DFT results

| compound | symmetry | functional | result |
|---|---|---|---|
| monoclinic CsRbBeF<sub>4</sub> | P2<sub>1</sub>/m, No. 11 | DFT-r2SCAN | principal component of the electric field gradient at the cesium site 5.21 ×10²¹ V/m²; asymmetry parameter η of the Cs EFG tensor 0.51; magnitude of C<sub>Q</sub>(Cs) 0.432 MHz; highest ν<sub>NQR</sub>(Cs) 0.090 MHz; principal component of the electric field gradient at the rubidium site -3.47 ×10²¹ V/m²; asymmetry parameter η of the Rb EFG tensor 0.12 |
| triclinic CoNiPd<sub>2</sub> | P-1, No. 2 | DFT-r2SCAN | principal component of the electric field gradient at the cobalt site 2.42 ×10²¹ V/m²; asymmetry parameter η of the Co EFG tensor 0.42; magnitude of C<sub>Q</sub>(Co) 24.6 MHz; highest ν<sub>NQR</sub>(Co) 5.17 MHz; principal component of the electric field gradient at the nickel site 1.48 ×10²¹ V/m²; asymmetry parameter η of the Ni EFG tensor 0.17 |